BaGeAs₂O₈ (C2/m, No. 12), (001) in-plane biaxial strain of +1% by SevenNet-l3i5+D3(BJ) (machine-learned potential) => lowest ω_opt(Γ) (< 0 if imaginary) 56.67 1/cm
AlAuSiSe₄ (I4̄, No. 82) by r²SCAN => lowest ω_opt(Γ) (< 0 if imaginary) 30.43 1/cm
AlTi (Pnma, No. 62) by rSCAN => average DOS within approximately ±0.4 eV of the Fermi level 0.624 states/eV per atom
Al2CO (P-4m2) by MACE-MPA-0 (machine-learned potential) (remark: without LO-TO splitting) => highest optical phonon frequency at Γ 774 1/cm
cubic antiperovskite Na₃TeH by r²SCAN (remark: without LO-TO splitting) => highest optical phonon frequency at Γ 742 1/cm
Ga₅In₃Se₅S₃ (P3m1, No. 156), (0001) in-plane biaxial strain of -0.75% by r2SCAN+D3(BJ) => computed minimum vertical band gap 1.425 eV
tetradymite-type Bi2Te2Se (R-3m), +3.6% shear strain between [11-20] and [1-100] by rVV10 => strain-induced change in total energy 3.592 meV per atom, stress in shear 0.935 GPa
C16 NiZr₂, under uniaxial strain of +2.25% in the [110] direction by r²SCAN => mean strain normal to the load axis -1.037 %
WV₂Si₆ (C222, No. 21) by PBEsol+SOC => computed band gap Eg 0.00 eV
HgCsRbTe (F4̄3m, No. 216) by r2SCAN+D3(BJ) => formation energy per atom -0.92 eV/atom
Al₅GaP₆ (C222, No. 21) by LDA => average volume per atom 20.0 A^3/atom
Ga₂MgSe₄ (I4̄, No. 82) by PBEsol => lowest ω_opt(Γ) (< 0 if imaginary) 75.36 1/cm, mean high-frequency relative permittivity 6.852, orientation-averaged phonon thermal conductivity at room temperature 5.057 W m-1 K-1, lattice thermal conductivity perpendicular to the c axis at room temperature 4.336 W m-1 K-1, c-axis lattice thermal conductivity at room temperature 6.498 W m-1 K-1, Tr(κL)/3 at room temperature with zero isotopic mass variance 5.171 W m-1 K-1
Au2GaAlO4 (Pmma) by r²SCAN => hole conductivity effective mass (directional harmonic mean) 0.649 m₀
Al₂Ga₃P₃As₂ (R3m, No. 160) by PBEsol => formation energy per atom -0.42 eV/atom
WNbGe₂Si₂ (C2/m, No. 12) by r²SCAN => average volume per atom 14.8 A^3/atom
Sn₂InNi₃ (P6/mmm, No. 191), (0001) in-plane biaxial strain of -1.5% by PET-OMat-S (machine-learned potential) => strain-induced change in total energy 5.980 meV per atom, direction-averaged in-plane stress σip (positive for tension) -3.768 GPa
LiHfNO (P-6m2) by r2SCAN50 => computed minimum vertical band gap 5.922 eV
AlPt₂TiCa (I4̄m2, No. 119) by HSE06 => formation energy per atom -1.00 eV/atom
YLuNi2Sb2 (P-4m2), 2 + 2 superlattice by r²SCAN => formation energy per atom -0.98 eV/atom
Al₃ZnSc₂ (R3̄m, No. 166), (0001) in-plane biaxial strain of -0.75% by PET-OMat-S (machine-learned potential) => strain-induced change in total energy 1.211 meV per atom, direction-averaged in-plane stress σip (positive for tension) -1.467 GPa
Zn₂Cd₂MgO₅ (R3m, No. 160) by PBEsol => C33 217.4 GPa, C44 20.69 GPa, isotropic Poisson ratio (VRH) 0.390, longitudinal acoustic velocity (polycrystalline average) 5.220 km s⁻¹, isotropic aggregate VS 2.221 km s⁻¹, Debye temperature derived from elastic moduli 314.8 K
ScBiSbInO6 (R3), at 8 GPa by GLLB-SC => computed minimum vertical band gap 4.553 eV
ZnCd₃Se₄ (P4̄m2, No. 115) by r²SCAN => formation energy per atom -0.77 eV/atom
LiBSiS₄ (I4̄, No. 82) by SevenNet-l3i5 (machine-learned potential) => formation energy per atom -0.72 eV/atom
Cu₂PdZn (P4/mmm, No. 123) by SOGGA => average volume per atom 12.5 A^3/atom
Zn₂PBr (P4̄m2, No. 115) by DD-RSH-CAM => computed band gap Eg 2.72 eV
AgInSSe (Cc) by WC (remark: doubtful: it includes the strain energy of another functional's geometry) => formation energy per atom -0.39 eV/atom
wurtzite BeO, uniaxial ε_[11̄00] = +2%, ε⊥ = 0 by G0W0+BSE => binding energy of the first direct exciton 0.681 eV, energy of the lowest optically active exciton 10.28 eV, 589 nm refractive index with excitonic contributions included 1.735 [expt.: unstrained BeO (hexagonal, P63mc): refractive index = 1.719 (293 K); unstrained BeO (wurtzite, P63mc): exciton binding energy = 175 meV, or 0.175 eV]
SrB₂C₂ (I4/mcm, No. 140), in the CaB₂C₂ lattice by r²SCAN => computed minimum vertical band gap 0.917 eV
Zn₃CdS₄ (Amm2, No. 38), in the MgZn₃S₄ lattice by PBEsol (remark: without LO-TO splitting) => highest optical phonon frequency at Γ 343 1/cm
AlGaSb2O8 (P2) by r²SCAN => ρ 6.303 g/cm^3, average distance from each atom to its closest neighbor 1.932 Å, lattice constant a 4.502 Å, unit cell dimension b 5.505 Å, unit-cell parameter c 4.978 Å, interaxial angle β in the conventional cell 90.23 degrees
Zr6Cr3NiIr2 (Cmmm) by r²SCAN (remark: without LO-TO splitting) => highest optical phonon frequency at Γ 226 1/cm